First-principles data

compound	symmetry	method	result
Nd3N2SeBr	Pnma	r2SCAN+D4	density ρ 5.99 g/cc; ΔE vs. competing phases 92 meV per atom
palladium cadmium antimonide PdCdSb	F-43m	DFT (r2SCAN)	density ρ 8.61 g/cc; ΔE vs. competing phases -31 meV per atom; cohesive energy (E_coh) 2.95 eV atom⁻¹; N(E_F) 0.34 per eV per atom
zirconium niobium silicide ZrNbSi	Pnma	DFT (r2SCAN)	density ρ 6.50 g/cc; ΔE vs. competing phases -51 meV per atom; cohesive energy (E_coh) 6.41 eV atom⁻¹; N(E_F) 0.56 per eV per atom
Ta5Se2	I4/mmm	optB86b-vdW	density ρ 13.43 g/cc; ΔE vs. competing phases 3 meV per atom; N(E_F) 0.64 per eV per atom
In5As3Se3	P31m	DFT (r2SCAN)	density ρ 5.27 g/cc; ΔE vs. competing phases 23 meV per atom; cohesive energy (E_coh) 3.07 eV atom⁻¹
ordered Hg0.75Zn0.25Te	I-42m	DFT (r2SCAN)	density ρ 7.29 g/cc; ΔE vs. competing phases 5 meV per atom; cohesive energy (E_coh) 1.78 eV atom⁻¹
antiperovskite Sc3SnC	-	DFT-PBEsol	density ρ 4.90 g/cc; ΔE vs. competing phases -134 meV per atom; N(E_F) 0.51 per eV per atom
Ta8Al intermetallic	I4/mmm	DFT (r2SCAN)	density ρ 15.26 g/cc; ΔE vs. competing phases 57 meV per atom; cohesive energy (E_coh) 7.53 eV atom⁻¹; N(E_F) 0.98 per eV per atom